{"compound": "AlMo3", "space_group": "Pm-3n, No. 223", "system": "freestanding (100) thin film (t = 0.19 nm), 1 atomic layer, both faces Al/Mo-terminated", "method": "PBEsol on rescaled r2SCAN geometries", "remark": "functionals differ widely on its moments", "Fermi-level DOS per atom [states/(eV atom)]": 1.69}
{"compound": "gas-phase dissociation HfCpH2⁺ → HfCpH⁺ + H", "method": "ωB97M-V//ωB97X-D3(BJ)", "remark": "not checked against measurements", "fragmentation energy at 0 K [eV]": 3.02}
{"compound": "NiSi2", "system": "(132) surface, fluorite structure, unreconstructed, terrace ending in a whole Si-Ni-Si layer, vicinal to (111), second lowest-energy edge termination in PBEsol at midway chemical potentials, whose least coordinated atom is Si with 5 neighbours, with 1 more Si atom per period than the crystal and its terraces would have", "method": "r2SCAN+rVV10 on rescaled PBEsol geometries", "remark": "not checked against measurements", "electron work function [eV]": 4.86}
{"compound": "α-Al2O3", "system": "Au interstitial defect (Au_i), charge +1, atom: O with 3 Al at 1.77 to 1.87 Å, 1 Au at 2.03 Å and 1 O at 2.29 Å, 2.0 Å from the defect", "method": "PBEsol ΔSCF on r2SCAN geometries", "remark": "such values missed their lab check", "O 1s core-electron binding energy shift (ΔCEBE) relative to the pristine lattice [eV]": -0.33}
{"compound": "a free-standing (100) film of 6 cation layers cut from monoclinic (P21/c) HfO2", "system": "with 2 HCl taken up on each face per 27 Å² cell", "method": "r2SCAN+rVV10", "remark": "not checked against measurements", "surface stress component parallel to the 5.18 Å lattice vector (positive = tensile) [N/m]": -3.03, "surface stress f⊥ (perpendicular to the 5.18 Å cell edge, positive for tension) [N/m]": 0.64, "magnitude of the surface shear stress along the 5.18 Å cell edge [N/m]": 0.01}
{"compound": "clean Si(001)-2×1, with its top layer of Sb", "system": "reaction Si (adatom) + Sb (top layer) → Si (top layer) + Sb (adatom) (incorporation of an adatom), 2.36 nm² cell", "method": "r2SCAN+rVV10", "mean Si–host bond length (Si as an adatom) [angstrom]": 2.59}
{"compound": "a single Cu adatom on W(110) with Ga in a quarter of its top layer", "method": "transition-state theory on RPBE with r2SCAN+rVV10's prefactor", "remark": "not checked against measurements; the added element's arrangement is assumed", "adatom hop rate per path along the easy diffusion direction at 25 °C [s⁻¹]": 2400, "adatom hop rate per path along the easy diffusion direction at 100 °C [s⁻¹]": 140000, "adatom hop rate per path along the easy diffusion direction at 250 °C [s⁻¹]": 1.4e+07, "adatom hop rate per path along the easy diffusion direction at 400 °C [s⁻¹]": 1.9e+08}
{"compound": "alpha-quartz SiO2", "space_group": "P3221", "system": "interstitial O, net spin 1 μB at charge -1 and 0 μB at charge -2, in a metastable form at charge -2", "method": "HISS", "remark": "this method missed its lab check", "charge-state transition level (-/2-) referenced to the VBM [eV]": 5.37, "charge-state transition level (-/2-) under the CBM [eV]": 3.61}
{"compound": "V_O+2H complex in a-InGaZnO (In:Ga:Zn = 3:2:1)", "system": "per-site values, averaged", "method": "DD-PBE0", "remark": "a learned potential made the glass; not checked against measurements; in r2SCAN it would probably ionise first at some sites", "lowest barrier for a single H hop between metal atoms, charge state 0 [eV]": 0.74, "smallest single-jump barrier from two H on metal atoms to one on a metal and one in an OH group in the 0 charge state [eV]": 1.34}
{"compound": "one sulfur atom per cell adsorbed on CsCl-type IrAl(110)", "system": "lateral cell area of 101 Å²", "method": "PBEsol + spin-orbit coupling + Boltzmann transport", "remark": "the same calculation in r2SCAN missed its lab check on pure metals; a wider cell would probably scatter more", "surface diffuseness 1 − p (0 = fully specular)": 0.297, "resistivity increase due to surface scattering times film thickness, per surface, for thick films, averaged over the direction of current flow [μΩ cm nm]": 12.90, "thickness-normalized surface resistivity contribution, Δρ·t per surface, thick film, [001] current direction [μΩ cm nm]": 7.72, "thickness-normalized surface resistivity contribution, Δρ·t per surface, thick film, [1-10] current direction [μΩ cm nm]": 17.94, "σd (diffuse scattering, per defect) [Å²]": 10.5, "Δ(ρt)/nd with nd in nm⁻² (clean surface as reference) [μΩ cm nm]": 4.55}
{"compound": "gas-phase formation of Al(SiCl3)(CH3)2 and HCl from Al(CH3)2Cl and SiHCl3 by silylation", "method": "transition-state theory with Eckart tunneling on ωB97M-V//ωB97X-D3(BJ)", "remark": "not checked against measurements", "log10 of the reaction efficiency k/k_coll at 100 °C in the high-pressure limit": -28.2, "log10 of the reaction efficiency k/k_coll at 200 °C in the high-pressure limit": -23.4, "log10 of the reaction efficiency k/k_coll at 300 °C in the high-pressure limit": -20.2, "log10 of the reaction efficiency k/k_coll at 400 °C in the high-pressure limit": -18.0}
{"compound": "the reaction Ru(CH2CHCHCH2)(CO)3(g) + 3/4 CH3CH(CH3)OH(g) → Ru(s) + 3/4 CH3C(CH2)OH(g) + 1/4 CH2CHCHCH2(g) + 3 CH2CO(g)", "method": "ωB97M-V with measured sublimation enthalpies", "remark": "this method missed its lab check", "298 K reaction enthalpy [eV]": 2.91}
{"compound": "the aqueous cleavage of the Si-N bond of Si(NH2)(OH)2-NHSiH3 (a cluster model of silicon nitride) by HF", "system": "3 further explicit waters, etchant at 1 mol/L, associative path", "method": "ωB97M-V/C-PCM//B3LYP-D4", "remark": "this method missed its lab check", "free energy of the product complex with respect to the isolated reactants at 25 °C [kJ mol⁻¹]": -71.4}
{"compound": "Pt3I8", "space_group": "P41212, No. 92", "method": "r2SCAN+rVV10//rev-vdW-DF2", "remark": "not checked against measurements", "enthalpy of formation at 298 K from solid Pt and I2 gas at 1 bar (harmonic approximation) [eV atom⁻¹]": -0.454}
{"compound": "ZnO (P63mc) with H on 6.25% of the O sites (2.6×10²¹ cm⁻³)", "system": "periodic array of neutral dopants, at the undoped r2SCAN lattice, site symmetry 3m, no spin-orbit coupling", "method": "LAK on r2SCAN geometries", "remark": "the same calculation in HSE06 missed its lab check; another form is close in energy, and other methods may prefer it; the mass is rough, as the band is strongly mixed", "electron conductivity effective mass [m₀]": 1.15, "unscreened plasma energy ħω_p [eV]": 1.78}
{"compound": "gas-phase dissociative electron attachment e⁻ + BMe2(OEt) → BMe2 + OEt⁻", "method": "B2GP-PLYP-D3(BJ)//ωB97X-D3(BJ)", "remark": "not checked against measurements", "Eth (thermochemical, 0 K) [eV]": 4.19}
{"compound": "bare NiAl(110)", "method": "PBEsol on r2SCAN+rVV10 geometries", "electron work function [eV]": 4.81}
{"compound": "adsorbate-free Si(100) reconstructed p(2×2) with buckled dimers", "system": "reaction MoCl5 → MoCl4* + Cl* (dissociative adsorption), periodic surface cell, 1.18 nm²", "method": "r2SCAN+rVV10", "remark": "not checked against measurements; its electronic state is in doubt; other bonds change too", "reaction energy with the separated reactants as the zero of energy, to the product [eV]": -4.71}
{"compound": "amorphous InGaZnO4 of low density (5.24 g/cm³)", "system": "H atom (neighbours Zn at 1.66 Å (which has 3 O), In at 1.97 Å (4 O); nearest O at 2.55 and 2.59 Å) at an O vacancy holding one H (charge 0; as H on metal; the missing O was bonded to 1 Ga and 2 Zn; nearest metals Ga at 1.7 Å, Zn at 1.8 Å, Zn at 1.8 Å, In at 3.1 Å and Zn at 3.5 Å)", "method": "r2SCAN", "remark": "not checked against measurements; a learned potential made the glass; it may ionize in a larger cell; this form is never the stable one in HSE06", "¹H Fermi contact hyperfine coupling [MHz]": 105, "¹H A-tensor principal value (smallest by absolute value) [MHz]": 98.0, "¹H A-tensor principal value (middle by absolute value) [MHz]": 99.0, "A_max(¹H) (hyperfine principal value of largest magnitude) [MHz]": 117}
{"compound": "single Au atom adsorbed at a close-packed step of Mo(110)", "method": "transition-state theory on r2SCAN+rVV10", "remark": "this method missed its lab check on barriers; the slab's magnetism may be an artefact", "single-path rate of adatom descent at the step via the hopping mechanism at 25 °C [s⁻¹]": 6.8e+06, "single-path rate of adatom descent at the step via the hopping mechanism at 100 °C [s⁻¹]": 7.2e+07, "single-path rate of adatom descent at the step via the hopping mechanism at 250 °C [s⁻¹]": 1.1e+09, "single-path rate of adatom descent at the step via the hopping mechanism at 400 °C [s⁻¹]": 4.8e+09}
{"compound": "gas-phase dissociative ionization e⁻ + EtNH2 → CH3CHNH2⁺ + H + 2 e⁻", "system": "parent molecule: ethylamine", "method": "B2GP-PLYP-D3(BJ)//ωB97X-D3(BJ)", "remark": "this method's mean absolute error is over its lab check's limit", "Eth (thermochemical, 0 K) [eV]": 9.43}
{"compound": "Sb adatom on a free-standing 1H-MoTe2 monolayer containing a single top-layer Te vacancy", "system": "adsorption geometry, approach from the underside", "method": "r2SCAN+rVV10", "remark": "this method missed its lab check", "z − z_mid, with z_mid the mid-plane of the sheet [angstrom]": -4.43}
{"compound": "amorphous oxide with a metal composition of In:Ga:Zn = 1:1:2", "system": "O atom (bonded to 1 In, 1 Ga and 1 Zn; 2.86 Å from the defect) at an O vacancy holding one H (charge +1; as H on metal; the missing O was bonded to 2 Ga and 1 Zn; nearest metals Ga at 1.7 Å, Ga at 1.9 Å, Zn at 2.0 Å, In at 3.2 Å and Zn at 3.4 Å)", "method": "LAK on r2SCAN geometries", "remark": "such values missed their lab check; a learned potential made the glass", "NQCC C_Q for ¹⁷O [MHz]": 5.02}
{"compound": "O-site F in amorphous In-Zn mixed oxide ([In]:[Zn] = 1:1)", "system": "at an O site originally bonded to Zn at 1.96 Å, In at 2.09 Å, In at 2.14 Å, Zn at 2.22 Å, Fermi level at the conduction band minimum, against ½F2 and ½O2", "method": "HSE06", "remark": "a learned potential made the glass; not checked against measurements; one site in one model; includes a lasting rearrangement of the glass", "defect formation energy, q = -1 [eV]": 0.97}